First-principles data

When a (001)-oriented surface of Sr5Ge3 in I4/mcm, tetragonal (top layer half a plane of Ge, then 2 Sr) is calculated with DFT-r2SCAN, the surface energy per unit area is 0.74 J/m2.
When a (010)-oriented surface of V2Mn2CsO7Cl in Pma2, orthorhombic (top layer half a plane of Mn2Cl2, then Cs) is calculated with r²SCAN+U, the surface energy per unit area is 0.51 J/m2.
When a (111)-oriented surface of Ti2Sc2O7 in C2/m, monoclinic (top layer O, then O and Sc) is calculated with DFT-r2SCAN, the surface energy per unit area is 1.03 J/m2.
When a (110)-oriented surface of VNbO4 in C2/m, monoclinic (top layer O, then O and V) is calculated with r²SCAN+U, the surface energy per unit area is 0.92 J/m2.
When a (001)-oriented surface of NiScP in Pnma, orthorhombic (top layer Ni, then P) is calculated with DFT-r2SCAN, the surface energy per unit area is 1.92 J/m2.
When a (01-12)-oriented surface of Rh3Er2Si in R-3m, rhombohedral (top layer half a plane of RhSi, then Er) is calculated with DFT-r2SCAN, the surface energy per unit area is 1.69 J/m2.
We ran DFT-r2SCAN on a (100)-oriented surface of MgCu2SiSe2S2 in C2, monoclinic (top layer half a plane of Cu, then SeS) and found that its surface energy per unit area is 0.37 J/m2.
We ran DFT-r2SCAN on a (001)-oriented surface of CuAs2 in P2_1/c, monoclinic (top layer CuAs, then As) and found that its surface energy per unit area is 0.61 J/m2.
We ran DFT-r2SCAN on a (100)-oriented surface of tetragonal RuNb (top layer half a plane of Ru, then Nb) and found that its surface energy per unit area is 2.50 J/m2.
We ran DFT-r2SCAN on the (001) surface of Y6Ir2O in P21/c (ending in half a plane of O over 2 Y) and found that its surface energy per unit area is 0.99 J/m2.
We ran DFT-r2SCAN on a (110)-oriented surface of Hf2N in Pnnm, orthorhombic (top layer Hf, then Hf and 2 N) and found that its surface energy per unit area is 2.40 J/m2.
When a (010)-oriented surface of mullite-type Mn2YO5 (top layer 2 O, then Y) is calculated with r²SCAN+U, the surface energy per unit area is 2.63 J/m2.
We ran r²SCAN+U on a (11-20)-oriented surface of RuCoSrO6 in P312, trigonal (top layer 2 O, then O) and found that its surface energy per unit area is 0.70 J/m2.
We ran DFT-r2SCAN on a (111)-oriented surface of Ti2YO5 in Pmmn, orthorhombic (top layer O, then O, O and TiO) and found that its surface energy per unit area is 1.04 J/m2.
When a (010)-oriented surface of Ca5As4P4 in C2/m, monoclinic (top layer Ca, then CaAs2) is calculated with DFT-r2SCAN, the surface energy per unit area is 0.64 J/m2.
We ran DFT-r2SCAN on a (102)-oriented surface of V5SiC2 in I4/mcm, tetragonal (top layer C, then V) and found that its surface energy per unit area is 2.98 J/m2.